formula	space group	case	functional	result
Cl6Cs2Se	Fm-3m	(110) surface plane, 7.3 Å thick film	optB88-vdW	CBM depth below vacuum 3.69 eV
Al4IrNiRh2	R-3m	-	HSE	density of states within about 0.4 eV of the Fermi energy 0.386 states/eV per atom